Within r²SCAN, Cu<sub>2</sub>Zn (I4<sub>1</sub>/amd) is found to have a nearest neighbours (Cu–Zn) of 2.54 Å and a nearest neighbours (Cu–Cu) of 2.56 Å.
Within r2SCAN+rVV10, CeSb2 (Cmce) is found to have a nearest neighbours (Sb–Sb) of 2.84 Å and a nearest neighbours (Ce–Sb) of 3.17 Å.
Within r²SCAN, Mg<sub>7</sub>InSn<sub>2</sub> (I4/mmm) is found to have a nearest neighbours (Mg–Sn) of 2.94 Å, a nearest neighbours (Mg–In) of 3.05 Å and a nearest neighbours (Mg–Mg) of 3.05 Å.
Within r²SCAN, Sc<sub>3</sub>ZrN<sub>3</sub> (I-43m) is found to have a nearest neighbours (Sc–N) of 2.19 Å and a nearest neighbours (Zr–N) of 2.19 Å.
Within r2SCAN+rVV10, Cs<sub>3</sub>NaTh<sub>2</sub>S<sub>6</sub> (C2/m) is found to have a nearest neighbours (Th–S) of 2.80 Å, a nearest neighbours (Na–S) of 2.98 Å and a nearest neighbours (Cs–S) of 3.40 Å.
Y2Pd6Sn (P-3m1) was studied in r²SCAN, where its nearest neighbours (Pd–Sn) equals 2.59 Å and its nearest neighbours (Y–Pd) equals 2.97 Å.
Within r2SCAN+rVV10, LiBaNpSe<sub>3</sub> (Cmcm) is found to have a nearest neighbours (Li–Se) of 2.52 Å, a nearest neighbours (Np–Se) of 2.91 Å and a nearest neighbours (Ba–Se) of 3.27 Å.
Within r2SCAN+rVV10, CsYP₂Se₇ (C2) is found to have a nearest neighbours (P–Se) of 2.18 Å, a nearest neighbours (Y–Se) of 2.85 Å and a nearest neighbours (Cs–Se) of 3.66 Å.
La2ScSn (P4/mmm) was studied in r²SCAN, where its nearest neighbours (La–La) equals 3.41 Å and its nearest neighbours (Sc–Sn) equals 3.41 Å.
Within r²SCAN, Sc2Zr4Ti (R3m) is found to have a nearest neighbours (Zr–Ti) of 2.99 Å, a nearest neighbours (Sc–Zr) of 3.19 Å, a nearest neighbours (Zr–Zr) of 3.19 Å and a nearest neighbours (Sc–Sc) of 3.22 Å.
CdCl2-type MgCl<sub>2</sub> was studied in r2SCAN+rVV10, where its nearest neighbours (Mg–Cl) equals 2.50 Å.
Mn<sub>2</sub>Cr<sub>3</sub>O<sub>12</sub> (P2<sub>1</sub>/c) was studied in r2SCAN+U, where its nearest neighbours (Cr–O) equals 1.60 Å and its nearest neighbours (Mn–O) equals 1.87 Å.
Hf<sub>2</sub>PtSi<sub>2</sub> (P4/mbm) was studied in r²SCAN, where its nearest neighbours (Si–Si) equals 2.33 Å, its nearest neighbours (Pt–Si) equals 2.49 Å and its nearest neighbours (Hf–Si) equals 2.70 Å.
Within r²SCAN, Sr<sub>3</sub>Al<sub>2</sub>Ge<sub>2</sub> (Immm) is found to have a nearest neighbours (Al–Ge) of 2.55 Å and a nearest neighbours (Sr–Al) of 3.33 Å.
Within r²SCAN, CsPu<sub>2</sub>F<sub>7</sub> (Cmmm) is found to have a nearest neighbours (Pu–F) of 2.29 Å and a nearest neighbours (Cs–F) of 3.22 Å.
Within r2SCAN+rVV10, VCl<sub>5</sub> (P-1) is found to have a nearest neighbours (V–Cl) of 2.15 Å.
Within r²SCAN, K3Li2TlF9 (P-3m1) is found to have a nearest neighbours (Li–F) of 1.94 Å, a nearest neighbours (Tl–F) of 2.15 Å and a nearest neighbours (K–F) of 2.79 Å.
Within r2SCAN+rVV10, LuBiTe<sub>3</sub> (R3m) is found to have a nearest neighbours (Lu–Te) of 2.95 Å and a nearest neighbours (Bi–Te) of 3.02 Å.
Within r²SCAN, HfWMn<sub>4</sub> (F-43m) is found to have a nearest neighbours (Mn–Mn) of 2.49 Å, a nearest neighbours (Hf–Mn) of 2.93 Å and a nearest neighbours (W–Mn) of 2.93 Å.
Cs<sub>2</sub>VF<sub>6</sub> (Immm) was studied in r2SCAN+U, where its nearest neighbours (V–F) equals 1.84 Å and its nearest neighbours (Cs–F) equals 3.17 Å.
Cs<sub>2</sub>HgPdF<sub>6</sub> (I4/mmm) was studied in r²SCAN, where its nearest neighbours (Pd–F) equals 1.99 Å, its nearest neighbours (Hg–F) equals 2.04 Å and its nearest neighbours (Cs–F) equals 3.18 Å.
Cs2Pa2USe6 (C2/m) was studied in r2SCAN+rVV10, where its nearest neighbours (Pa–Se) equals 2.90 Å, its nearest neighbours (U–Se) equals 2.95 Å and its nearest neighbours (Cs–Se) equals 3.59 Å.
Within r2SCAN+rVV10, CsKMgCl<sub>4</sub> (P2<sub>1</sub>/m) is found to have a nearest neighbours (Mg–Cl) of 2.29 Å, a nearest neighbours (K–Cl) of 3.17 Å and a nearest neighbours (Cs–Cl) of 3.37 Å.
La4In3Sn (Pmm2) was studied in r²SCAN, where its nearest neighbours (In–In) equals 2.95 Å, its nearest neighbours (In–Sn) equals 2.96 Å, its nearest neighbours (La–In) equals 3.39 Å and its nearest neighbours (La–Sn) equals 3.39 Å.
NpAs<sub>2</sub> (P4/nmm) was studied in r²SCAN, where its nearest neighbours (As–As) equals 2.83 Å and its nearest neighbours (Np–As) equals 2.89 Å.
FeH<sub>2</sub>Br<sub>5</sub> (P2<sub>1</sub>/m) was studied in r2SCAN+U+rVV10, where its nearest neighbours (H–Br) equals 1.43 Å and its nearest neighbours (Fe–Br) equals 2.29 Å.
NaAg<sub>4</sub>F<sub>7</sub> (P1) was studied in r²SCAN, where its nearest neighbours (Ag–F) equals 2.10 Å and its nearest neighbours (Na–F) equals 2.21 Å.
Y<sub>4</sub>Bi<sub>2</sub>SbAs (P2/m) was studied in r2SCAN+rVV10, where its nearest neighbours (Y–As) equals 2.97 Å, its nearest neighbours (Y–Sb) equals 3.05 Å and its nearest neighbours (Y–Bi) equals 3.09 Å.
Within r²SCAN, HgTeO<sub>3</sub> (P-1) is found to have a nearest neighbours (Te–O) of 1.87 Å and a nearest neighbours (Hg–O) of 2.07 Å.
Within r²SCAN, Fe<sub>3</sub>Ir (Fm-3m) is found to have a nearest neighbours (Fe–Fe) of 2.55 Å and a nearest neighbours (Fe–Ir) of 2.55 Å.
Within r²SCAN, BaFeN<sub>3</sub> (Pmc2<sub>1</sub>) is found to have a nearest neighbours (N–N) of 1.17 Å, a nearest neighbours (Fe–N) of 1.72 Å and a nearest neighbours (Ba–N) of 2.94 Å.
Within r²SCAN, Sc<sub>4</sub>SbSe<sub>2</sub>S (P2/m) is found to have a nearest neighbours (Sc–S) of 2.64 Å, a nearest neighbours (Sc–Se) of 2.70 Å and a nearest neighbours (Sc–Sb) of 2.82 Å.